Simulation summary

At the r2SCAN meta-GGA level, trigonal Ca2AcPI4 (P3m1) shows a ΔEf of -1.80 eV atom⁻¹.
According to r2SCAN meta-GGA, orthorhombic GeB2O4 (Pna2_1) has a bulk modulus B of 108 GPa.
At the HSE06 hybrid DFT level, tetragonal HgBe3Te4 (I-42m) shows a calculated band-gap energy of 1.93 eV.
At the r2SCAN meta-GGA level, NaCo4Be2As2 (P4/mmm) shows a ⟨γ⟩_Wulff of 0.82 J/m2, a Wulff area ratio A_{hkl}/A_total for the dominant form of 52 %, an equilibrium morphology flatness of 2.74, an elongation of the Wulff shape of 1, a particle sphericity from the Wulff construction of 0.79 and a formation energy ΔEf for a 5 nm crystallite of -0.060 eV atom⁻¹.
According to r2SCAN meta-GGA, orthorhombic ZnAlNS (Pca2_1) has a magnetic moment per atom of 0.00 Bohr magnetons per atom.
According to r2SCAN meta-GGA, monoclinic AgAuAl2O4 (P2/m) has a density ρ of 7.93 g/cc, a decomposition energy ΔEd (compound minus competing phases) of -8 meV per atom and a cohesive energy of the solid of 5.26 eV atom⁻¹.
According to r2SCAN meta-GGA, orthorhombic FeNi2 (Immm) has a bulk modulus B of 203 GPa.
According to r2SCAN meta-GGA, Ti4V2C5 (C2/m) has a ΔEf of -0.88 eV atom⁻¹.
According to r2SCANh, orthorhombic CeAl2N3 (Cmc2_1) has an average volume per atom of 12.9 Å3/atom.
At the G0W0 with the Bethe-Salpeter equation (from r2SCAN) level, tetragonal LiBaAl3N4 (I4_1/a) (remark: estimated for the indirect exciton, with the direct one at 3.96 eV) shows a calculated optical energy gap from BSE on top of G0W0 of 3.80 eV.
According to DD-RSH-CAM with spin-orbit coupling, monoclinic Ag3BiF6 (P2_1/c) has a calculated bandgap difference (lowest direct − fundamental, DD-RSH-CAM) of 0.44 eV.
At the r2SCAN+rVV10 level, hexagonal MnTa3S6 (P6_322) shows a largest site-resolved magnetic moment of 4.10 Bohr magnetons, a saturation magnetisation μ_0M_s of 0.28 T, a magnitude of the spin polarisation P at the Fermi energy of 47 % and an energy of the lowest non-ferromagnetic order relative to the ferromagnetic state of 20 meV per magnetic atom.
At the r2SCAN+rVV10 level, the (001) surface plane of monoclinic Cs2Hf4Ta2N9 (C2/m) shows an E_vac − EF of 2.22 eV.
At the r2SCAN meta-GGA level, monoclinic RbAg2Se2 (Cm) shows a magnetic moment per atom of 0.00 Bohr magnetons per atom.
According to r2SCANh, triclinic La16Ir15SbO48 (P-1) has a ΔEf of -2.27 eV atom⁻¹.
At the r2SCAN meta-GGA level, KNa11Rh6F36 (P3) shows a bulk modulus B of 34 GPa.
At the r2SCAN meta-GGA level, the (130) surface of Hf4ZnN2 (Cmcm) (remark: on (130), next to Hf) shows a r²SCAN barrier height ΔE‡ for dissociating adsorbed H2O of 0.27 eV, an E_ads(dissociated H2O, adjacent fragments, r2SCAN) of -3.08 eV and a r2SCAN saddle-point energy for H2O dissociation of -0.72 eV.
At the r2SCANh level, Ca24PdSn3O32 (Pm-3m) shows a calculated band-gap energy of 3.68 eV.
According to r2SCAN meta-GGA, RbScO2 (I-42d) has a bulk modulus B of 50 GPa.
At the r2SCAN meta-GGA level, orthorhombic Be4ZrN4 (Cmcm) shows a bulk modulus B of 204 GPa.
According to r2SCAN+rVV10, orthorhombic ThAsI (Pnma) has a density ρ of 7.24 g/cc, a decomposition energy ΔEd (compound minus competing phases) of 173 meV per atom and a cohesive energy of the solid of 4.95 eV atom⁻¹.
At the a calculation of effective masses (r2SCAN on HSE06's structure, without spin-orbit coupling) level, orthorhombic LiGaAl2O2N2 (Pmc2_1) (remark: or more) shows a mh* along the heaviest direction of 50 mₑ.
At the r2SCAN meta-GGA level, the (210) surface plane of cubic LiNiCuSi (F-43m) (spin-restricted) shows an E_vac − EF of 3.89 eV.
At the r2SCAN+U level, triclinic CrTi16V7O40 (P1) shows a ΔEf of -3.03 eV atom⁻¹.
At the r2SCAN+rVV10 level, the (100) surface plane of triclinic ZnIn10Al8SiP20 (P1) (remark: may be polar) shows a surface energy γ of 1.21 J/m2.
According to r2SCAN+rVV10, orthorhombic Ga3AsS3 (Cmc2_1) has a bulk modulus B of 50 GPa.
According to r2SCAN+rVV10, LiPtZn2 (F-43m) has an average volume per atom of 13.3 Å3/atom.
At the DFT (PBEsol) level, the (10-1) surface plane of monoclinic Sm4RhSn4 (C2/m) shows a surface energy γ of 1.01 J/m2.
At the r2SCAN meta-GGA level, the (010) surface plane of orthorhombic CdHfO3 (Pnma) shows a surface energy γ of 1.33 J/m2.
At the GW (G0W0 from r2SCAN) level, trigonal BeAl2C2 (P3m1) shows a calculated band-gap energy of 2.30 eV.
According to r2SCAN+D4, rhombohedral Pr7O8Te2 (R-3m) (remark: 4f moments left out) has a magnetic moment per atom of 0.00 Bohr magnetons per atom.
According to r2SCAN+D4, triclinic Nb2Sb3S4 (P-1) has a modulus of rigidity (G) of 20 GPa and an elastic modulus (E) of 51 GPa.